DFT results

We ran HSE on rhombohedral CuAlAsI (R3m, #160) and found that its calculated minimum vertical gap between the valence and conduction bands is 2.33 eV, its calculated density is 4.79 g/cm3 and its decomposition energy (negative if stable) is 86 meV per atom.
When orthorhombic ZnGa2TiN4 (Pmn21, #31) is calculated with r²SCAN, the average volume per atom is 12 Å³ per atom.
When Ba2NpS6 (I-4m2) is calculated with r²SCAN, the average volume per atom is 27 Å³ per atom.
We ran r²SCAN on orthorhombic LaYSi2 (Cmcm, #63) (remark: the magnetic order is undecided) and found that its net magnetization is 0.1 μB/atom.
When trigonal CsLiCdS2 (P3m1, #156) is calculated with r²SCAN, the enthalpy of formation is -1.2 eV/atom.
When InHfCl4F (C2/m) is calculated with HSE, the calculated E_gap is 3.5 eV.
When trigonal LiIrS2 (P-3m1, #164) (temperature: 300, bands: hse06, carriers: holes, doping: 19) is calculated with phonons at Γ and the response to a field (r²SCAN), the static dielectric constant εs (AMSET input) is 14.6 and the effective POP energy is 38 meV.
When rhombohedral RbGeH3 (germylrubidium) (R3m, #160) is calculated with r²SCAN+rVV10, the calculated E_gap is 3.0 eV.
We ran r²SCAN, from the optical spectrum on hexagonal Y3Be2Si4 (P-62m, #189) and found that its ωp,intra is 3.75 eV.
We ran HSE06+D3 on trigonal In2AlAsSe3 (P3m1, #156) and found that its calculated minimum vertical gap between the valence and conduction bands is 1.03 eV, its calculated density is 5.42 g/cm3 and its decomposition energy (negative if stable) is 80 meV per atom.
When tetragonal SrMgGa3 (I-4m2, #119) is calculated with r²SCAN, the enthalpy of formation is -0.5 eV/atom.
When hexagonal ThAuGe (P-6m2, #187) is calculated with r²SCAN, the enthalpy of formation is -0.8 eV/atom.